Computed values

PrHfO3F in Fd-3m, no. 227 | hybrid DFT (HSE06) (remark: 4f levels left out) | theoretical minimum direct energy gap 5.57 eV